## Sc₃Ga₂Al₃N₈ (Pm, no. 6)
mBJ results
electron band mass: 0.37 mₑ